Computed values

We ran HSE06 on a (100) slab of WCo2Ni (~9 Å thick ({110} of the parent tetragonal lattice), outermost Co replaced by Ir) and found that its calculated E_g is 0.00 eV.